HSE06@PBE predicts that the (110) surface of orthorhombic tridymite (SiO2) in C2221 (13.2 Å film) has an electron affinity χ of 4.41 eV. In experiments on SiO2 (phase not stated), the electron affinity is 0.9 eV.